Calculated properties

Formula; Symmetry; Case; Theory; n-type Schottky barrier height on GaN(10−10) (r2SCAN with HSE06 band edges) [eV]; r2SCAN hole SBH in contact with GaN(10−10) using band edges from HSE06 [eV]
Ni2BeZn; P4/mmm; partner: GaN(10-10), face: (1 0 0); r2SCAN with HSE06's edges; 1.48; 1.72
ZnSc4N3; P63/mmc; -; r2SCAN with HSE06's edges; 0.73; 2.47
HfRu2PdIn2; P4/mmm; partner: GaN(10-10), face: (1 0 1); r2SCAN with HSE06's edges; 1.30; 1.90